Task: estimate the r2SCAN ΔSCF on r2SCAN+rVV10 geometries result for a surface O atom (bonded to 2 H and 2 La; donating an H bond to F, donating an H bond to O; 0.2 Å above the adsorbate-free surface's top heavy atom) beside intact adsorbed MoF6 on hydroxylated hexagonal La2O3(0001), with 10.0 OH per nm² (coverage 0.83 per nm²) (remark: its lab check passed, but had no case like this; one of several forms of this termination; the surface is metastable, as it has a lower form; the substrate's O line converged slowly; a bond of the surface opens).
Answer: O 1s BE shift from the substrate line (initial-state part only) 2.34 eV